Computed values

formula	symmetry	method	result
tetragonal Cs2SiCl5F	I4mm, no. 107	r²SCAN+rVV10	energy separation between the two highest valence bands 0.15 eV
monoclinic CoTaTe2	P21/c, no. 14	r²SCAN+rVV10	reflectance (λ = 450 nm) 43 %; reflectance (λ = 550 nm) 41 %; reflectance (λ = 633 nm) 43 %; reflectance (λ = 650 nm) 42 %
monoclinic C6H14CuN2O5	C2/c, no. 15	r²SCAN+rVV10	shortest H–O bond length 0.98 Å; shortest N–H bond length 1.02 Å; shortest H–C bond length 1.09 Å; shortest C–O bond length 1.24 Å; shortest Cu–O bond length 1.96 Å
monoclinic BiMnSe3	P21/m, no. 11	r²SCAN+rVV10	logarithmic volume derivative of the magnetic moment 0.34; K 42.3 GPa
CuAuGa	Ama2	DFT (r2SCAN)	shear modulus μ 22.1 GPa; modulus of elasticity in tension 62.6 GPa; Poisson's ratio 0.42; density 12.4 g cm⁻³; K 121 GPa; elastic anisotropy (universal index) 0.91
Y5As4Te	Immm	r²SCAN+rVV10	shear modulus μ 55.1 GPa; modulus of elasticity in tension 135 GPa; Poisson's ratio 0.22; density 5.72 g cm⁻³; K 80.6 GPa; elastic anisotropy (universal index) 0.67
tetragonal LiBaAgGeS4	I-4, no. 82	DFT (r2SCAN)	principal component of the electric field gradient at the lithium site 0.163 ×10²¹ V/m²; η of the EFG at Li 0.00; Li quadrupolar coupling constant C_Q (absolute value) 0.158 MHz; max. NQR freq. (Li) 0.079 MHz; principal component of the electric field gradient at the silver site 12.1 ×10²¹ V/m²; η of the EFG at Ag 0.00
tetragonal MgRhAuIn	P4mm, no. 99	DFT (r2SCAN)	real permittivity ε′ at 633 nm -9.9; imaginary part of the dielectric constant at a wavelength of 633 nm 11